r2SCAN+rVV10 gives perovskite BaZrO3 ((001) film at +2% biaxial strain, space group Fmmm) (remark: not checked against measurements) an average Ba–ligand bond length of 2.986 Å, a min. Ba bond length of 2.911 Å, an ECoN(Ba) of 11.8, a largest Ba displacement magnitude u_max from ideal positions of 0.01 Å, an average Zr–ligand bond length of 2.117 Å and a min. Zr bond length of 2.078 Å.